We ran HSE06 ΔSCF on r2SCAN+rVV10 geometries on a Cl atom (in CH3Cl2Si; bonded to Si, and to Hf of the surface; one of 2 alike) of reacted SiMeCl3 (split into CH3Cl2Si (on Hf and O) and Cl (on Hf)) on bare monoclinic-phase HfO2 (-111) substrate (adsorbed at a surface density of 0.76 × 10¹⁴ per cm²) (remark: not checked against measurements; other products may be lower) and found that its core-level Cl 2p3/2 binding-energy shift (relative to Cl bonded to Si in gaseous SiMeCl3) is -0.68 eV.